the dissociation of CoO(OH)⁻ into Co(OH) and O⁻ in the gas phase was studied in ωB97M-V//ωB97X-D3(BJ) (remark: not checked against measurements; unsure, as CCSD(T) disagrees; spin-contaminated), where its reaction energy for dissociation at 0 K equals 5.12 eV. Within r²SCAN (VASP), substitutional Bi on the As sublattice at an anti-phase boundary on (110) in GaAs in #216 (after sliding sideways from the ideal structure, charge 0) is found to have a Q_Bader(Bi), site nearest the fault plane of -0.1 e, a distance from Bi on the site closest to the fault plane to its nearest Ga neighbor of 2.665 Å, a distance of the Bi atom from its nominal position when occupying the site nearest the fault plane of 0.06 Å, a Bader charge on Bi in the bulk-like region far from the fault of -0.3 e, a distance from Bi to its nearest Ga neighbor in the bulk-like region far from the fault of 2.635 Å and an off-center displacement of Bi far from the fault of 0.01 Å. Within PBEsol, the F_{i} defect in rock-salt TiN (in the lowest form on its migration path) (remark: not checked against measurements) is found to have a relaxation volume ΔV_rel of 12.2 Å3. An O atom (bonded to 1 Ga and 3 Zn at 1.84 to 2.12 Å) in a-In–Ga–Zn–O with cation ratio In:Ga:Zn = 2:1:2 (defect-free, quenched sample 3) was studied in r²SCAN with semicore states (remark: such values missed their lab check; a learned potential made the glass), where its ¹⁷O QCC (C_Q) equals -2.71 MHz. The Ag_{Ti} defect in hexagonal close-packed Ti was studied in PBEsol (remark: this method missed its lab check), where its hydrostatic strain-induced shift in formation energy at ΔV/V = -1.5% equals -6 meV, its hydrostatic strain-induced shift in formation energy at ΔV/V = +1.5% equals 7 meV, its formation energy relative to the unstrained crystal at -2% biaxial strain in the (001) plane equals -45 meV, its formation energy relative to the unstrained crystal at +2% biaxial strain in the (001) plane equals 46 meV, its strain-induced shift in formation energy, uniaxial stress along [100], ε = -1% equals -7 meV and its strain-induced shift in formation energy, uniaxial stress along [100], ε = +1% equals 8 meV. The C_{O} defect in beta-Ga2O3 in #12 (charge -1, at a 3-fold site of O, Cs symmetry, local vibrational mode: the highest of 2) was studied in r2SCAN (remark: its lab check passed, but had no case like this), where its harmonic frequency ω equals 901 cm⁻¹ and its harmonic frequency with ¹³C substituted for ¹²C at the defect C atom equals 870 cm⁻¹. the aqueous conversion of [Fe(C6H4N3)(H2O)5]⁺ (octahedral, quintet, ligand bound by 1 ring N) to [Fe(C6H5N3)(OH)(H2O)4]⁺ (octahedral, quintet, ligand bound by 1 ring N, protonated at ring N) (balanced by liquid water; ligand, in any protonation state: benzotriazole) was studied in LC-ωPBE-D3(BJ)/SMD//B3LYP-D4 with no outer waters (remark: not checked against measurements), where its ΔG° at 25 °C equals 14.2 kJ/mol. The reaction O-H* + AlMe2(OiPr) → O-AlMe2* + iPrOH (AlMe2(OiPr) = isopropoxodimethylaluminium) on OH-covered Cu2O(100) (5.6 bridging OH per nm²), a model for native Cu oxide (1.43 nm² cell, gas at 10 Pa) was studied in transition-state theory on HSE06-D3(BJ)//r²SCAN+rVV10 (remark: not checked against measurements), where its Arrhenius desorption energy E_des of the gaseous product, T = 250 °C equals 1.19 eV and its common logarithm of k_des in s⁻¹ for the volatile product at 250 °C equals 5.9. Si dangling bond back-bonded to two N and one O near the Si2N2O/Si(001) interface (3.4 Å into the amorphous Si2N2O from interface 2, total charge +1, reaction: Si-H + H on an anion → bare Si + H2) was studied in r²SCAN + transition-state theory with a kT/h prefactor (remark: one path at one site in one model; the bonds that change differ from those named; not checked against measurements), where its log10 k_−1 (k_−1 in s⁻¹, reverse step, ZPE-corrected) at 125 °C equals 3.5 and its log10 k_−1 (k_−1 in s⁻¹, reverse step, ZPE-corrected) at 400 °C equals 7.6. Within harmonic transition-state theory on rev-vdW-DF2, SiCl2I2* -> SiCl2I* + I* on IrSi(011) with Si termination, in the b < a < c setting (remark: this method missed its lab check on barriers; DFT didn't follow the whole path) is found to have a base-10 logarithm of the forward reaction rate constant in s⁻¹ at 200 °C of 11.7, a base-10 logarithm of the forward reaction rate constant in s⁻¹ at 300 °C of 11.8, a base-10 logarithm of the forward reaction rate constant in s⁻¹ at 400 °C of 11.9, a log10 of the reverse rate coefficient in s⁻¹ per surface site at 300 °C, for unit coverages of the reacting species of -3.3 and a log10 of the reaction probability per incident gas molecule at 300 °C of 0.0. Within DD-r²SCAN, the Te_{Si}–Vac_{Si} pair in diamond cubic Si (net spin 1 μB at charge +1 and 2 μB at charge 0) (remark: the spin is unsure; the carrier changes its orbital on the way; such barriers missed their lab check, and real ones can be far lower) is found to have an electron capture barrier from Marcus theory (initial charge state +1) of 0.34 eV and a Marcus hole-capture barrier, q = 0 of 0.10 eV. Within PBE0-D3(BJ)//ωB97X-D3(BJ), gaseous Mn(EtCp)2⁺ (triplet, cation of: bis(ethylcyclopentadienyl)manganese) is found to have an electronic spin-state splitting E_quintet − E_triplet of 0.32 eV. Within rev-vdW-DF2//r²SCAN+rVV10, the reaction OH(surface) + HF(g) → F(surface) + H2O(g) on hydroxylated m-HfO2(001) (7.6 bridging OH nm⁻²) after exchange of 3.8 OH nm⁻² for F (1.05 nm² cell) (remark: not checked against measurements) is found to have a cumulative average reaction energy up to this coverage, starting from zero of -0.42 eV and an average ΔE of reaction over the coverage range from 1.9 per nm² to the present coverage of -0.41 eV. The Zn_{Si} defect in beta-Si3N4 (in its lowest form at each charge) was studied in HSE06 (remark: not checked against measurements), where its acceptor level (0/-) above E_v equals 0.66 eV, its pressure dependence of the (0/-1) level above E_V, d(E_T − E_V)/dP equals -1 meV/GPa and its pressure coefficient of the energy separation from the (0/-1) level up to the CBM equals 15 meV/GPa. A C atom (bonded to 3 H and C) of intact adsorbed MeCHO on dried amorphous SiO2 substrate with exposed, strained silicon sites and 1.4 × 10¹⁴ free OH groups per cm² (coverage 0.69 per nm²) was studied in r²SCAN on r²SCAN+rVV10 geometries (remark: one small patch, and a learned potential made the glass; the surface is metastable, as it has a lower form; at best metastable, as a reacted form is lower; less sure, as electrons probably drifted into a level that the hole pulls down), where its final-state partial charge on C from Bader analysis, including the charge of the core hole equals -1.18 e and its Bader electron gain ΔN of the adsorbate in response to core ionization (overestimates the transferred charge) equals 0.14. solid Ga(C2H6Se)Cl3 (C2H6Se has SMILES C[Se]C) (molecular crystal, space group Pbcm, 4 formula units per primitive cell) was studied in rev-vdW-DF2 (remark: this method missed its lab check on differences between like compounds), where its Δ_subE_ZPE equals -3.7 kJ/mol. Within PBE0-D3(BJ)//ωB97X-D3(BJ), the gas-phase dissociative ionization e⁻ + YMe3 → YMe2⁺ + CH3 + 2 e⁻ (remark: not checked against measurements) is found to have a thermochemical threshold at 0 K of 8.42 eV. (100) cleavage of Au in #225 (cut between atomic planes 2.06 Å apart) was studied in r2SCAN, where its traction at a rigid opening displacement of 0.15 Å equals 8.49 GPa, its traction at a rigid opening displacement of 0.3 Å equals 12.9 GPa, its traction at a rigid opening displacement of 0.45 Å equals 14.5 GPa, its traction at a rigid opening displacement of 0.53 Å equals 14.7 GPa, its traction at a rigid opening displacement of 0.6 Å equals 14.6 GPa and its traction at a rigid opening displacement of 0.8 Å equals 13.3 GPa. Within r2SCAN, the Mn_{i} defect in ZnInGaO4 in #160 (remark: the guest may have taken a host atom's site) is found to have a net atomic charge of Mn from Bader analysis, defect charge state +4 of 1.92 e and a net atomic charge of Mn from Bader analysis, defect charge state +3 of 1.74 e. Within RPBE//r²SCAN+rVV10, an inhibitor layer of (dimethylamino)trimethylsilane (bound by SiMe3(NMe2) → SiC5H14N* + ½ H2) on clean Cu(110) (1.08 nm² cell) (remark: r2SCAN+rVV10 missed its lab check on layers' densities and losses) is found to have a θ_sat, until sites run out or further molecules gain over 0.5 eV less than the first of 1.9 molecules per nm². Within PBEsol, polar orthorhombic (Pca21) Hf0.5Zr0.5O2 with Ti on 12.5% of the cation sites (stress-free, one quasi-random Hf14Zr14Ti4O64 cell, single domain, axis 1 the long one and 3 along the polarization as counted from fluorite) (remark: not checked against measurements; functionals disagree widely) is found to have a piezoelectric modulus e33 of -2.06 C/m². the initial complex formed between RhCl(CO)2 and SiH2Cl2 in the gas phase before the oxidative-addition step that yields RhH(SiHCl2)Cl(CO)2 (singlet) was studied in PBE0-D3(BJ)//ωB97X-D3(BJ) (remark: not checked against measurements), where its enthalpy relative to the separated reactants at 298 K equals -74.5 kJ/mol. The reaction [C2H5O]* + Mo(PhEt)2 → [C2H5O]Mo(PhEt)* + PhEt (Mo(PhEt)2 = bis(ethylbenzene)molybdenum) at a full inhibitor layer of ethanol (bound by EtOH → C2H5O* + ½ H2; 5.9 per nm²) on clean Mo(110) (1.54 nm² cell) was studied in r²SCAN+rVV10 (remark: not checked against measurements; from a constrained structure, not a true saddle), where its TS energy relative to separated reactants equals 3.69 eV and its energy barrier with respect to the adsorbed state equals 4.19 eV. The etch step CH3Cl(g) → CH3 (on 1 O) + Cl (on 1 Ti) (CH3Cl breaking its C-Cl bond) on tetragonal SrTiO3(001) (clean, TiO2-terminated) (1.21 nm² cell) was studied in transition-state theory on rev-vdW-DF2//r²SCAN+rVV10 (remark: not checked against measurements), where its log10 of the gas-surface reaction rate per open site in s⁻¹ at 1 Torr and 25 °C, gas phase as the initial state equals -11.6, its log10 of the gas-surface reaction rate per open site in s⁻¹ at 1 Torr and 250 °C, gas phase as the initial state equals -6.1, its log10 of the gas-surface reaction rate per open site in s⁻¹ at 1 Torr and 600 °C, gas phase as the initial state equals -3.0, its common logarithm of the elementary-step rate constant in s⁻¹ at 25 °C, referenced to the adsorbed state equals -9.4, its common logarithm of the elementary-step rate constant in s⁻¹ at 250 °C, referenced to the adsorbed state equals -0.4 and its common logarithm of the elementary-step rate constant in s⁻¹ at 600 °C, referenced to the adsorbed state equals 4.5.